Q: What does r2SCAN give for lanthanum monogermanide (space group Cmcm, no. 63)?
A: The formation energy is -0.9 eV/atom.

Q: What does PBEsol give for Sr4Zn8SnGeSi6 (space group I-42m, no. 121)?
A: The formation energy is -0.3 eV/atom.

Q: What does HSE06 give for WIr3 (space group Pmmn, no. 59) (remark: doubtful: it includes the strain energy of another functional's geometry)?
A: The formation energy is -0.4 eV/atom.

Task: estimate the WC result for MgRh3B (space group Pm-3m, no. 221).
Answer: formation energy -0.4 eV/atom

Q: What does HSE06 give for Nb3MoCN2 (space group Immm, no. 71) (remark: doubtful: it includes the strain energy of another functional's geometry)?
A: The formation energy is -0.8 eV/atom.

Q: What does LDA give for NbNi2Si2 (space group I4/mmm) (remark: doubtful: it includes the strain energy of another functional's geometry)?
A: The formation energy is -0.7 eV/atom.

Q: What does PBEsol give for K2PtSb2 (space group Cmcm, no. 63)?
A: The formation energy is -0.4 eV/atom.

Task: estimate the PBEsol result for Cs2KRbSe6 (space group Cm, no. 8).
Answer: formation energy -0.8 eV/atom

Task: estimate the r2SCAN result for Mg2LaPt (space group Cmcm, no. 63).
Answer: formation energy -0.8 eV/atom

Task: estimate the N12 result for In7GaSe8 (space group Cm, no. 8) (remark: doubtful: it includes the strain energy of another functional's geometry).
Answer: formation energy -0.4 eV/atom

Task: estimate the r2SCAN+D3(BJ)+SOC result for Pt3Ag2 (space group I4/mmm, no. 139) (remark: doubtful: it includes the strain energy of another functional's geometry).
Answer: formation energy 0.0 eV/atom

Task: estimate the HSE06 result for CsNaPH (space group P3m1, no. 156).
Answer: formation energy -0.4 eV/atom